DFT results

Compound & Symmetry & System & Method & Remark & Result & expt. \\
\hline
In$_3$Al$_5$O$_{12}$(110) slab & Ia$\bar{3}$d & outermost layer a half-occupied layer of Al, subsurface O, from the bulk band edges & r²SCAN & - & E$_{vac}$ − E$_{CBM}$ 4.36 eV & - \\
Ca$_2$FeSbO$_6$(010) slab & P2$_1$/c & outermost layer 2 O, subsurface Ca & r²SCAN+U & - & surface energy per unit area 1.43 J/m² & - \\
YScAl$_4$(111) slab & F$\bar{4}$3m & outermost layer Sc, subsurface Al & r²SCAN & - & electron work function 3.67 eV & - \\
Ti$_5$FeSb$_2$(101) slab & I4/mcm & outermost layer Ti, subsurface Sb & r²SCAN & - & Fe magnetic moment (topmost sites, within atomic spheres) 2.06 μ_B & - \\
bixbyite indium oxide & Ia$\bar{3}$ & silicon substituting for oxygen, growth conditions most conducive to defect formation & r²SCAN with HSE06 band edges & further charges may be stable & energy of formation for net charge +4 with the electron chemical potential at the VBM -5.23 eV & - \\
tellurium-I(10$\bar{1}$0) slab & - & outermost layer Te, subsurface Te and Te, from the bulk band edges & r²SCAN+rVV10 & - & ionisation energy 4.72 eV & Te (P3121): ionisation energy 4.9 eV (photoemission threshold) \\
MgCd$_3$Te$_4$ & P$\bar{4}$3m & - & r²SCAN+rVV10 & - & ΔE$_f$ -0.64 eV/atom & - \\
serrabrancaite (MnPO$_4$·H$_2$O) & - & (001) facet, outermost layer a half-occupied layer of Mn, subsurface O, from the bulk band edges & HSE06 & - & ionisation energy 8.47 eV & - \\